formula & symmetry & method & remark & result \\
\hline
Co8NiPt & P3m1 & PET-OMat-S (machine-learned potential) & without LO-TO splitting & highest Γ-point phonon frequency 293 1/cm \\
cobalt chromium tin oxide (CoCr2SnO6) & R3 & r2SCAN & - & theoretical bandgap 1.61 eV \\